DFT (PBEsol) run on anatase TiO2 with 1 Sr for Ti and 1 O vacancy in 12 formula units, lowest arrangement found, stress-free, space group P1, the ideal anatase cell's axes a ≤ b, single domain at 0 K and fixed strain (remark: the same calculation in r2SCAN+rVV10 missed its lab check; the anatase cell is partly reconstructed) finished: ΔD/(ε_0 ΔE) along b between E = ±1 MV/cm = 44.4, induced polarization along b at 1 MV/cm (stiffer sense) = 3.74 μC cm⁻², stored energy density at 1 MV/cm along the b axis for the stiffer field polarity = 1.85 J/cm³, induced polarization ΔP at E = 1 MV/cm in the more polarizable sense of b = 3.94 μC cm⁻², b-axis energy storage density (ESD) at 1 MV/cm in the softer sense = 1.97 J/cm³
HSE06 (partly with r2SCAN force constants) + T-matrix and Boltzmann transport run on α-Al₂O₃ (space group R3̄c), K dopant on an Al site (K_Al), charge state -2, off-center K, phonon-carrier scattering neglected, directionally averaged (remark: the same calculation in r2SCAN missed its lab check on dopants that give free carriers; the defect's scattering is probably a little low) finished: 300 K lattice thermal conductivity at a defect density of 1E17 cm-3 = 37.3 W/(m K), lattice thermal conductivity at 300 K for a defect concentration of 1 × 10¹⁸ cm⁻³ = 37.2 W/(m K), κ_lat(300 K) at a defect concentration of 1×10¹⁹ cm⁻³ = 35.8 W/(m K), lattice thermal conductivity (LTC) with 1 × 10^20 defects/cm^3 at T = 300 K = 28.2 W/(m K), κ_L at 300 K with 1 × 10²¹ defects/cm³ = 14.8 W/(m K)
r2SCAN+rVV10 run on monoclinic (P21/c) HfO2 with Sn on 6.25% of the cation sites, clamped to the polar phase's (111) plane at 0% biaxial strain, in its own lowest orientation, one quasi-random Hf30Sn2O64 cell (remark: not checked against measurements; the monoclinic phase is strongly distorted) finished: direction-averaged clamped-strain static permittivity = 24.4, static permittivity normal to the film at fixed strain, with its long axis at about 55° to the film's normal, its twofold axis at about 55° to the film's normal and the normal within its acute angle = 19.9, ε_∞ (mean) = 4.54, smallest principal value of ε_r^S (static) = 14.8, intermediate principal value of the clamped static dielectric tensor = 22.0, maximum principal value of the clamped static dielectric tensor (constant strain) = 36.3
HSE06 hybrid DFT run on extra H atom at an interstitial site near the amorphous ZrO₂/amorphous SiO₂ interface, 1.3 Å deep in the amorphous SiO₂ measured from interface #1, number of bonds: 1 to O for charge +1 e, 1 to Si for charge -1 e (remark: one site in one model) finished: total spin magnetic moment (q = +1) = 0.00 μB, distance from the H atom to its nearest bonded neighbor, O, in the +1 charge state = 0.962 Å, q_IAO(H), charge state +1 = 0.44 e